Computed values

formula; space group; system; theory; remark; log10 of F's tracer diffusion coefficient (or its upper limit) at 800 K in the perfect crystal, in dynamics under a universal potential [cm²/s]; log10 of F's ionic conductivity (or its upper limit) at 800 K in the perfect crystal, in dynamics under a universal potential [S/cm]
Zn3Pb8F22; P-1; element: F, temperature: 800, vacancies: 0; PET-MAD, by classical dynamics; -; -5.68; -0.36
sodium hexafluorozirconate; P-1; element: F, temperature: 800, vacancies: 0; PET-MAD, by classical dynamics; an upper limit, from simulated cells that differ widely; -6.09; -1.05
ZrYF7; P21; element: F, temperature: 800, vacancies: 0; PET-MAD, by classical dynamics; an upper limit; -8.09; -3.02